Simulation summary

Formula, Space group, System, Theory, Remark, Result
Sr-Ni compound SrNi5, "Cmcm, #63", (310) surface, r2SCAN, -, surface energy 1.41 J/m²
Nb2Fe3Zn, P63/mmc, "double counting: fixed, bands: r2scan, kelvin: 600", r2SCAN+DMFT at 600 K with a fixed double counting, -, "magnetic ions' share of the states at the poorer edge of the gap by DMFT, taken as 0 if there is no gap or a wide band sets it 0.00 %"
Y-Ni-Au compound YNi2Au3, "C2221, #20", -, r2SCAN, -, volume 16.5 Å³ per atom
thorium iron silicide (Th2Fe3Si4), "Cmcm, #63", -, r2SCAN, -, bulk modulus 116 GPa
iron ruthenium germanide (FeRuGe), "Pnma, #62", -, r2SCAN, -, shear modulus 59 GPa; Young's modulus 162 GPa
molybdenum germanide (Mo9Ge), "P42/mmc, #131", -, r2SCAN, -, volume 15.6 Å³ per atom
copper cobalt oxide (CuCo2O3), "P3m1, #156", -, r2SCAN+U, -, largest atomic moment 2.35 μB; magnetisation 0.00 T; lead of parallel spins over the best other order -92.7 meV per magnetic atom
calcium gallium arsenide (Ca3Ga3As4), "C2/m, #12", -, r2SCAN, -, density 4.07 g/cm³; energy above competing phases 84 meV/atom; cohesive energy 3.49 eV/atom
Ti-Fe-Ru compound TiFeRu2, "Fm-3m, #225", -, r2SCAN, -, volume 13.8 Å³ per atom
B5C2N5, P3m1, -, r2SCAN, -, shear modulus 421 GPa; Young's modulus 932 GPa
chromium boride (Cr5B), "P-3m1, #164", -, r2SCAN, -, computed band gap 0.00 eV
CeYPaO6, Cmmm, -, r2SCAN, -, magnetic moment 0.00 μB per atom
La-Pd-Bi compound LaPdBi, "P63mc, #186", -, r2SCAN, -, formation energy -1.05 eV per atom
Pt2InSb, P-6m2, -, r2SCAN+rVV10, -, density 12.92 g/cm³; cohesive energy 4.98 eV/atom; states at Fermi level 0.357 per eV per atom
Li-Pt-Al compound LiPt2Al, "P21, #4", -, r2SCAN, -, magnetic moment 0.00 μB per atom
BaSb2Te4, "P21/c, #14", -, HSEsol, the crystal is unstable, energy given off on taking up O2 4.95 eV per molecule
barium yttrium copper oxide (BaYCuO3), "Pbcm, #57", -, r2SCAN, -, formation energy -2.67 eV per atom
1T-cobalt ditelluride, -, -, r2SCAN, -, bulk modulus 45 GPa
Be2AsN3, "Cmc21, #36", -, HSE06, -, computed band gap 5.09 eV
Hf-Co-Bi compound HfCo2Bi, "Fm-3m, #225", -, r2SCAN+rVV10, -, largest atomic moment 1.43 μB; magnetisation 0.47 T; size of the spin polarisation at Fermi level 16 %; lead of parallel spins over the best other order 65 meV per magnetic atom
Cr4Sb2P3, "Pmn21, #31", -, r2SCAN+rVV10, -, density 5.90 g/cm³; energy above competing phases 39 meV/atom; cohesive energy 3.85 eV/atom; states at Fermi level 0.17 per eV per atom
gallium chromium oxide (Ga2CrO5), "Cc, #9", -, r2SCAN+U, the magnetic order is undecided, largest atomic moment 1.91 μB; magnetisation 0.30 T; size of the spin polarisation at Fermi level 100 %; lead of parallel spins over the best other order 0.0 meV per magnetic atom
V7Tc7Ni3Al4B14(115) surface, "Amm2, #38", spin-restricted, r2SCAN, -, surface energy 2.46 J/m²
NaNbO3 (sodium niobium oxide), "Pna21, #33", -, the RPA on two polymorphs, -, correction by the RPA to the energy above the start 0.0 meV per atom; energy above the start by the RPA 0.0 meV per atom
titanium vanadium tungsten boride (TiVWB3), "Pmn21, #31", -, r2SCAN, -, density 8.83 g/cm³; energy above competing phases 43 meV/atom; cohesive energy 6.80 eV/atom; states at Fermi level 0.22 per eV per atom
NbMn4P5, Pmn21, no spin, r2SCAN, -, formation energy -0.48 eV per atom
lithium iron fluoride (Li2FeF4), "P4/mmm, #123", -, r2SCAN+U, -, density 2.05 g/cm³; energy above competing phases 184 meV/atom
Cs-Ba-In-Sn compound Cs3BaInSn3, "C2/c, #15", -, HSE06, -, computed least direct gap 0.63 eV; computed band gap with spin-orbit coupling 0.47 eV
scandium tungsten rhenium carbide (ScWRe2C3), "P3m1, #156", (01-11) surface, r2SCAN, -, surface energy 2.73 J/m²
MnSi2P4, "Cm, #8", -, PBEsol, -, shear modulus 81 GPa; Young's modulus 199 GPa
Mn-Fe-Pd compound MnFe2Pd, "P4mm, #99", -, r2SCAN, the magnetic order is undecided, largest atomic moment 4.13 μB; magnetisation 0.00 T; size of the spin polarisation at Fermi level 0.00 %; lead of parallel spins over the best other order -1 meV per magnetic atom
BeB10C4(100) surface, "C2, #5", -, r2SCAN, -, surface energy 2.49 J/m²